Compound	Symmetry	Case	Method	Remark	ΔH_f [eV per atom]
Hf4TiC5	R-3m	-	DFT (r2SCAN)	-	-1.09
ScIn2Al3N6	P3m1	-	DFT-PBE	-	-0.81
TiTa2Al9	C2/m	-	SevenNet-0 (machine-learned potential)	-	-0.35
ordered Sn0.125Si0.875C	Cm	-	PET-OMAD-S (machine-learned potential)	-	-0.08
InGaAlAs3	Imm2	-	MACE-MPA-0 (machine-learned potential)	-	-0.34
NiRu3Si8	Pm-3m	-	DFT (r2SCAN)	doubtful: it includes the strain energy of another functional's geometry	-0.30
ordered Si2.5Ge0.5C2	Cm	-	DFT-PBEsol	doubtful: it includes the strain energy of another functional's geometry	0.53
Al4As3PO16	I-4	-	DFT-PBEsol	doubtful: it includes the strain energy of another functional's geometry	-2.20
ordered Si0.25Ge0.75O2	C2	-	revPBE	doubtful: it includes the strain energy of another functional's geometry	-1.55
GeC3Si4O16	C2	-	DFT-PBEsol	doubtful: it includes the strain energy of another functional's geometry	-1.89
MgSnAs2	R3m	-	vdW-DF-cx	doubtful: it includes the strain energy of another functional's geometry	-0.22
Zr2SSe2Te	Pm	sheet, 1-layer-thick film	PET-OMat-S (machine-learned potential)	doubtful: it includes the strain energy of another functional's geometry	-1.29